According to r2SCAN, H at an interstitial site in amorphous Ga-Zn oxide (Ga:Zn = 1:5 at. ratio) (150-atom supercell, sample 1) (remark: a learned potential made the glass; not checked against measurements; the RPA puts such levels lower in energy) has a thermodynamic transition level (+1/-1) below E$_{C}$ (most favorable site per charge state, only hydride configurations at q = -1) of -0.69 eV and a depth of the thermodynamic transition level ε(+1/-1) below the CBM, using the most stable site for each charge of -0.60 eV.
At the scalar-relativistic r2SCAN level, an isolated pair of neutral Br and Tl atoms (lowest electronic state found, head-on collision, by centre-of-mass energy) (remark: not checked against measurements) shows a distance of closest approach at 300 eV of 0.957 Å, a distance of closest approach at 1000 eV of 0.710 Å and a distance of closest approach at 3000 eV of 0.518 Å.
At the HSE06 on r2SCAN geometries level, a Zn atom (bonded to 4 O; 3.39 Å from the defect) at an O vacancy holding one H (charge +1; as H on metal; the missing O was bonded to 1 In, 1 Ga and 2 Zn; nearest metals Ga at 2.0 Å, Zn at 2.2 Å, Zn at 2.4 Å, In at 3.0 Å and Ga at 3.1 Å) in InGaZnO$_{4}$ (amorphous) (remark: such values missed their lab check; a learned potential made the glass; the sign means little, as η is near 1) shows a ⁶⁷Zn quadrupole coupling C_Q (eQV_zz/h) of 28.2 MHz.
At the scalar-relativistic r2SCAN level, a pair of neutral Ne and Cs atoms in vacuum (state: lowest found, ratio: interaction energy / unscreened nuclear repulsion energy) (remark: not checked against measurements; the basis may hold a barely bound electron too tightly) shows a screening function χ at an internuclear separation of 0.35 Å of 0.123.
According to PBE0-D3(BJ)/SMD//B3LYP-D4, the aqueous cleavage of the Si-O bond of Si(OH)-O at a corner of the cube Si8O12, whose other corners bear H (a cluster model of SiO2) by water (associative reaction in pure water with 3 more waters included explicitly, alternative to the lowest route found) (remark: this method missed its lab check) has a ΔG‡ at 25 °C (maximum rise in G from the reactants or any prior minimum) of 100.5 kJ/mol.
At the RPBE on rescaled PBEsol geometries level, a freestanding [100]-oriented nanowire, 0.44 nm in diameter, of platinum (Pt) (Fm$\bar{3}$m, No. 225) (4 atoms per period) shows a max. site magnetic moment of 0.42 μ_B and a net total of the atom-resolved magnetic moments (4-atom cell) of 1.68 μ_B.
At the HSE06 ΔSCF on r2SCAN geometries level, an In atom (neighbours O at 2.12, 2.18, 2.19, 2.19 and 2.44 Å; H at 1.78 Å; nearest metal Ga at 3.19 Å; 1.78 Å from the defect) at interstitial H (charge -1; as H on metal; nearest metals In at 1.8 Å, In at 2.0 Å, Ga at 3.2 Å, In at 3.3 Å and Zn at 3.5 Å) in a-InGaZnO (In:Ga:Zn = 10:1:1) (remark: not checked against measurements; a learned potential made the glass; usually not the lowest form at this charge; without the cell's charged background, about 0.2 eV higher per unit of positive charge) shows an E$_{B}$(In 3d) − ⟨E$_{B}$(In 3d, defect-free film)⟩ of -0.33 eV.
According to PBEsol, Ca-substituted ZnO in the zinc blende structure, with a Ca cation site fraction of 8.33% (zero external stress, random alloy modelled by one Zn$_{44}$Ca$_{4}$O$_{48}$ SQS) (remark: not checked against measurements) has a cell parameter a of 4.594 Å.
According to DD-PBE0 on HSE06 geometries, Si$_{\mathrm{i}}$ in zinc-blende SiGe (F$\bar{4}$3m, No. 216) (an ordered alloy, charge +1, spin 1/2, about C1 symmetry, nucleus: Ge with 3 Si at 2.37 to 2.44 Å and 1 Ge at 2.49 Å, 3.5 Å from the atom with the most spin) (remark: this charge is never the stable one; sensitive to the k-mesh) has a spin-up minus spin-down electron count in the atom's Voronoi cell of 0.103 electrons.
At the PBEsol + Landauer transport level, the bcc Mo(001) / Ni-terminated CsCl-type NiAl(001) junction (bottom-up sequence, lattice matching 4:5 (surface cells), largest strain 0.8%, in-plane rotation of close-packed rows 27° per successive crystal) (remark: the same calculation in r2SCAN missed its lab check on sharp joins of pure metals; an idealized interface) shows a specific resistance (resistance × area) of 2.10 fΩ m², a ⟨R⟩ for electrons impinging from the bottom Mo lead of 73.5 %, a R̄ (incident from the upper NiAl) of 66.8 % and a G/A (Landauer) of 0.3340 ×10¹⁵ S/m².
At the rev-vdW-DF2 level, the MoSi$_{2}$(10$\bar{1}$1) surface reaction SiClI$_{2}$* → SiI$_{2}$* + Cl* (hexagonal crystal structure, Si-terminated slab) (remark: not checked against measurements; the surface itself rearranges) shows a reaction energy with each species adsorbed separately of -0.74 eV.
According to r2SCAN with HSE06 band edges, interstitial Ru in hexagonal La2O3 (P-3m1) (remark: a lower state may be missing; a further charge may be stable; a charge may not be stable; the carriers may be the host's own) has a most positive thermodynamically stable charge state of 6 e.
At the HSE06 + Boltzmann transport with a constant relaxation time level, HfCuGe2 (P4/nmm) (r2SCAN structure) (remark: the same calculation in r2SCAN missed its lab check on Hall coefficients for a constant mean free path) shows an ordinary low-field Hall coefficient R$_{H}$ for B ∥ a at 295 K (negative for electrons) of 3.63 ×10⁻¹⁰ m³/C, a low-field ordinary R$_{H}$ (295 K, H ∥ c) of 0.458 ×10⁻¹⁰ m³/C and a directionally averaged low-field Hall coefficient R$_{0}$ at T = 295 K of 2.58 ×10⁻¹⁰ m³/C.
At the CCSD(T)//ωB97X-D3(BJ) level, the gas-phase dissociative ionization e⁻ + SnBrI2 → SnBrI + I⁺ + 2 e⁻ (remark: not checked against measurements) shows a thermodynamic energy threshold E$_{thr}$ at 0 K of 11.13 eV.
According to LDA, wurtzite Al0.67Sc0.33N with In on 8.33% of the cation sites (stress-free, one quasi-random Al28Sc16In4N48 cell, single domain) (remark: not checked against measurements) has an e33 piezoelectric coefficient of 2.61 C m⁻², an e31 piezoelectric coefficient of -0.76 C m⁻², an e15 piezoelectric coefficient of -0.29 C m⁻² and an effective e$_{31}$ of a clamped film of -2.59 C m⁻².
According to CCSD(T)//ωB97X-D3(BJ), the reaction Ti(NH$_{3}$)(g) + e⁻ → Ti⁺(g) + NH$_{3}$(g) + 2e⁻ (remark: not checked against measurements) has a thermodynamic energy threshold E$_{thr}$ at 0 K of 7.71 eV.